Simulation summary

Calculations on one S adatom on the Se-terminated face of free-standing Janus WSSe monolayer (2H phase) with HSE06 (remark: the same atoms are lower as another defect; such sites, shapes and spins missed their lab check) yield a net spin moment (charge 0) of 0.0 μB and a net spin moment (charge -1) of 1 μB.
With HSE06, we obtain for Na on W's site in free-standing monolayer 2H-WSe2 (remark: such sites, shapes and spins missed their lab check) a net spin moment (charge +1) of 0.0 μB, a distance from the Na atom to its nearest neighbour, Se (charge +1) of 2.71 Å, a Bader charge of the Na atom (charge +1) of 0.80 e, a net spin moment (charge 0) of 1 μB, a distance from the Na atom to its nearest neighbour, Se (charge 0) of 2.70 Å and a Bader charge of the Na atom (charge 0) of 0.80 e.
Calculations on a vacant O site with 2 neighboring Hf exchanged for 2 La near the boundary between an amorphous HfO2 film and the underlying amorphous In3GaZn2O8 (0.1 Å into the a-HfO2 from interface 1) with HSE06 (remark: one site in one model) yield a net spin moment (charge state +1) of 1 μB and a largest Hirshfeld spin of one atom, on O (charge state +1) of 0.62 μB.
With HSE06, we obtain for an O vacancy with added F near the interface of amorphous Al2O3 on amorphous InGaZn4O7 (1.9 Å into the amorphous Al2O3 from interface 1) (remark: one site in one model) a net spin moment (charge state +1) of 0.00 μB, a length of the F atom's shortest bond, to Al (charge state +1) of 1.836 Å and an intrinsic atomic orbital (IAO) charge of the F atom (charge state +1) of -0.51 e.